Calculated properties

## wurtzite GaN (P6$_{3}$mc), Pd on the Ga site, defect conc. 1E20/cm³, zero charge, 3 unpaired e⁻, directional avg.
HSE06 (partly with r2SCAN force constants) + T-matrix and Boltzmann transport results
remark: the same calculation in r2SCAN missed its lab check; leaves out scattering by the defect's spin or reorientation
κ$_{ph}$ at 300 K for a 20 nm phonon-boundary scattering length: 17.1 W/m-K
κ$_{ph}$ at 300 K for a 100 nm phonon-boundary scattering length: 37.2 W/m-K
κ$_{ph}$ at 300 K for a 1000 nm phonon-boundary scattering length: 70.4 W/m-K

## ZnInGaO4 (R3m), Y on In's site, ordered model, neutral, 1e20 defects/cm³
r2SCAN + T-matrix and Boltzmann transport results
remark: this method missed its lab check; the real, disordered material conducts heat much less well
phonon thermal conductivity parallel to the c-axis at T = 300 K: 17.0 W/m-K

## rock-salt MgO, Ti on the Mg site, defect charge +1, spin moment 1 μ$_{B}$, phonon-electron scattering not included
PBEsol (partly with r2SCAN force constants) + T-matrix and Boltzmann transport results
remark: the same calculation in r2SCAN missed its lab check on dopants that give free carriers; the defect's scattering is probably a little low; leaves out scattering by the defect's spin or reorientation; sensitive to a small gap between the defect's levels
lattice thermal conductivity at 300 K for a defect concentration of 1 × 10¹⁷ cm⁻³: 54.2 W/m-K
κ$_{ph}$ (T = 300 K, n$_{def}$ = 1 × 10¹⁸ cm⁻³): 54.2 W/m-K
κ$_{lat}$(300 K) at a defect concentration of 1×10¹⁹ cm⁻³: 53.4 W/m-K
lattice thermal conductivity κ$_{L}$ (300 K, 1e20 defects/cm³): 47.8 W/m-K
lattice thermal conductivity at 300 K for a defect concentration of 1 × 10²¹ cm⁻³: 29.9 W/m-K

## 4H-SiC (P63mc), Pd on C's site, 4H polytype, hexagonal (h) C site, neutral, 1e20 defects/cm³, averaged over directions
r2SCAN + T-matrix and Boltzmann transport results
remark: this method missed its lab check
lattice thermal conductivity κ$_{L}$ at 300 K in the mass-only approximation for defect scattering: 165 W/m-K
κ$_{lat}$ at 300 K with the defect modeled as a pure force-constant perturbation: 216 W/m-K

## bixbyite In$_{2}$O$_{3}$, As on the O site, net charge +3, off-centre As in the optimised geometry, akin to an interstitial with an adjacent vacancy, scattering by mobile carriers omitted
r2SCAN + T-matrix and Boltzmann transport results
remark: this method missed its lab check on dopants that give free carriers; the defect's scattering is probably a little low; rough, as it's largely extrapolated to long waves
lattice thermal conductivity at 300 K for a defect concentration of 1 × 10²¹ cm⁻³: 3.45 W/m-K

## c-Si, interstitial Co atom, q = +1, S = 2/2, without phonon–carrier scattering, n$_{def}$ = 1×10²⁰ cm⁻³
HSE06 (partly with r2SCAN force constants) + T-matrix and Boltzmann transport results
remark: the same calculation in r2SCAN missed its lab check on dopants that give free carriers; leaves out scattering by the defect's spin or reorientation
lattice thermal conductivity at 300 K with defect scattering from force-constant changes only (defect mass neglected): 149 W/m-K

## wurtzite AlN (P6$_{3}$mc), interstitial Ti atom, q = +2, 2 unpaired e⁻, directional avg., excl. free-carrier scattering
PBEsol (partly with r2SCAN force constants) + T-matrix and Boltzmann transport results
remark: the same calculation in r2SCAN missed its lab check on dopants that give free carriers; the defect's scattering is probably a little low; leaves out scattering by the defect's spin or reorientation
lattice thermal conductivity at 300 K for a defect concentration of 1 × 10¹⁷ cm⁻³: 312 W/m-K
κ$_{ph}$ (T = 300 K, n$_{def}$ = 1 × 10¹⁸ cm⁻³): 305 W/m-K
κ$_{lat}$(300 K) at a defect concentration of 1×10¹⁹ cm⁻³: 258 W/m-K
lattice thermal conductivity κ$_{L}$ (300 K, 1e20 defects/cm³): 133 W/m-K
lattice thermal conductivity at 300 K for a defect concentration of 1 × 10²¹ cm⁻³: 45.8 W/m-K

## monoclinic Ga$_{2}$O$_{3}$, Gd on the Ga site, octahedral Ga site, neutral charge state, defect concentration 1 × 10²⁰ cm⁻³, directionally averaged
HSE06 (partly with r2SCAN force constants) + T-matrix and Boltzmann transport results
remark: the same calculation in r2SCAN missed its lab check
κ$_{ph}$ at 300 K for a 20 nm phonon-boundary scattering length: 4.88 W/m-K
κ$_{ph}$ at 300 K for a 100 nm phonon-boundary scattering length: 7.10 W/m-K
κ$_{ph}$ at 300 K for a 1000 nm phonon-boundary scattering length: 10.0 W/m-K

## sapphire (Al$_{2}$O$_{3}$), interstitial Si atom, defects of charge +2 at 1 × 10²⁰ cm⁻³, no scattering by free electrons or holes
r2SCAN + T-matrix and Boltzmann transport results
remark: this method missed its lab check on dopants that give free carriers; the defect's scattering is probably a little low
κ$_{lat}$ perpendicular to c at 300 K: 25.2 W/m-K
phonon thermal conductivity parallel to the c-axis at T = 300 K: 26.2 W/m-K